ZrTiS4 in C2/m, #12 was studied in HSE06+D3(BJ), where its cell volume per atom equals 19.7 Å³/atom.
Within PBEsol, TaVMo2Mn2Ge2 in P-4m2, #115 (superlattice period 1 + 1) is found to have a N(E) within ~0.4 eV of EF of 0.830 states/eV per atom, a spin polarisation in the vicinity of the Fermi level of -31.19 % and a maximum local spin moment of 1.600 μ_B.
Within HSE06, TaNbN2 in Pmma, #51 (superlattice period 3 + 3) is found to have an E_form of -1.24 eV/atom.
rock-salt scandium mononitride in Fm-3m, #225 was studied in vdW-DF-cx, where its Poisson's ratio νH in the Hill approximation equals 0.184, its polycrystalline longitudinal sound velocity equals 9.947 km s⁻¹, its polycrystalline transverse sound velocity equals 6.188 km s⁻¹ and its θD^el equals 906.3 K. Experimentally, ScN (Fm-3m) has a Debye temperature of 721 K.
Within GAM, CuHg2GaSe2S2 in Fmm2, #42 (superlattice period 1 + 1) is found to have a cell volume per atom of 26.0 Å³/atom.
W4Cr in R-3m, #166 was studied in r2SCAN, where its E_form equals 0.12 eV/atom.
Within rev-vdW-DF2, LiTlBr4 in C2/m, #12 is found to have a mass density of 5.189 g/cm³, an avg. NN distance rNN of 2.689 Å, an a of 13.95 Å, a unit cell dimension b of 4.050 Å, a unit-cell edge length c of 6.730 Å and a lattice parameter β (conventional cell) of 116.7 deg.
Within LDA, SmScAs2 in R-3m, #166 is found to have a N(E) within ~0.4 eV of EF of 2.367 states/eV per atom, a spin polarisation in the vicinity of the Fermi level of 87.73 % and a maximum local spin moment of 5.375 μ_B.
ZrTaNbN in P4mm, #99 (superlattice period 1 + 1) was studied in PBEsol, where its cell volume per atom equals 15.0 Å³/atom.
Zr3Ta3Ir2 in R32, #155 was studied in r2SCAN, where its N(E) within ~0.4 eV of EF equals 0.770 states/eV per atom.
CaLaCu2Si4 in Amm2, #38 was studied in HSE06, where its E_form equals -0.50 eV/atom.
Within vdW-DF3-opt2, LaCuHgAu in Amm2 (1 + 1 superlattice) (remark: doubtful: it includes the strain energy of another functional's geometry) is found to have an E_form of -0.41 eV/atom.